ωB97M-V/SMD//B3LYP-D4 predicts that the intermediate state in Sn-O bond cleavage by HF(aq) in SnO2 modeled as the cluster Sn(OH)F2-OSn(OH)3 (3 further explicit waters, etchant at 1 mol/L, a path on which the metal first binds the new group; at this point: with the bond whole and a new group other than water on the metal) has a bond order (Wiberg) of the Sn–O linkage to the departing fragment of 0.42, a partial charge on the central Sn from IAO population analysis of 2.09 e and an IAO charge q(O) of the leaving atom of -0.85 e.
ωB97M-V/SMD//B3LYP-D4 gives the second transition state in the aqueous cleavage of the Sn-O bond of Sn(OH)3-OSn(OH)2CH3 (a cluster model of a tin-oxo resist) by HF (3 further explicit waters, etchant at 1 mol/L, a path on which the metal first binds the new group; at this point: Sn-O breaks) a bond order (Wiberg) of the Sn–O linkage to the departing fragment of 0.04, a partial charge on the central Sn from IAO population analysis of 2.01 e and an IAO charge q(O) of the leaving atom of -0.93 e.